DFT results

Formula & Symmetry & System & Functional & Remark & Surface energy per unit area [J/m²] \\
\hline
(010)-oriented SrZn$_{2}$InGa surface & No. 44 & 8.7 Å film & MACE-MPA-0 (machine-learned potential) & - & 0.67 \\
VMn5Ga4 & P4/mmm & (110) surface, 4.0 Å film & PET-OMat-S (machine-learned potential) & - & 1.40 \\
(100)-oriented BaAuNiSn$_{2}$ surface & No. 129 & 4.7 Å film & DFT (r2SCAN) & - & 0.67 \\
(110)-oriented V$_{3}$SiC surface & No. 63 & 8.6 Å film & hybrid DFT (HSE06) & doubtful: it includes the strain energy of another functional's geometry & 3.13 \\
Cs2SnCl3Br & I4mm & (100) surface, 8.2 Å film & DFT (r2SCAN) & - & 0.13 \\
(100)-oriented BaAuIn$_{2}$Ge surface & No. 107 & 9.3 Å film & DFT (LDA) & - & 0.81 \\
Sr5Au4Ge & P4/mmm & (101) surface, 11.0 Å film & MACE-MPA-0 (machine-learned potential) & - & 0.62 \\
(100)-oriented LaPd$_{2}$Ga$_{2}$ surface & No. 129 & 6.6 Å film & PET-OMAD-S (machine-learned potential) & - & 1.04 \\